First-principles data

We ran PBEsol on HSE06 geometries on O_{P} in cubic gallium phosphide (charge 0, spin 1/2, about C3v symmetry, nucleus: P with 4 Ga at 2.36 to 2.38 Å, 8.03 Å from the atom with the most spin, mean of 6 alike) and found that its atomic spin population (Voronoi partitioning) is 0.004 electrons.
We ran r2SCAN+rVV10 on the reaction O-H* + HfCp2Cl2 → O-Hf(C5H5)Cl2* + CpH (HfCp2Cl2 = dichlorobis(cyclopentadienyl)hafnium) at a full inhibitor layer of acetic acid (bound by AcOH + OH* → C2H3O2* + H2O; 3.4 per nm²) on amorphous SiO2 with 4.1 OH per nm² (1.45 nm² cell) (remark: not checked against measurements; a spectator ligand has slipped on or left its metal; one patch of a glass that a learned potential made; the slab has a lower form) and found that its transition-state energy relative to the separated reactants is 2.53 eV, its activation barrier relative to the adsorbed state is 3.47 eV, its transition-state destabilization by the inhibitor (positive if raised), inhibited minus uninhibited surface at their respective best sites is 2.46 eV and its reaction energy with the products still adsorbed, referenced to the separated reactants is 1.33 eV.
We ran HSE06 hybrid DFT on Mo_{i} in 2H-aluminum nitride (remark: a lower state may be missing; less sure for a partly filled d or f shell; the host's gap may be too narrow; this method missed its lab check) and found that its charge-state transition level (3+/2+) referenced to the VBM is 1.73 eV, its charge-state transition level (3+/2+) under the CBM is 3.87 eV, its charge-state transition level (2+/+) referenced to the VBM is 2.71 eV, its charge-state transition level (2+/+) under the CBM is 2.89 eV, its charge-state transition level (+/0) referenced to the VBM is 3.65 eV and its charge-state transition level (+/0) under the CBM is 1.95 eV.
When an O atom (bonded to 1 Ga and 2 Zn at 1.80 to 1.96 Å) in amorphous oxide with a metal composition of In:Ga:Zn = 1:1:4 (pristine, quenched model 3) is calculated with r2SCAN with semicore states (remark: such values missed their lab check; a learned potential made the glass), the ¹⁷O quadrupolar coupling constant C_Q is 5.09 MHz.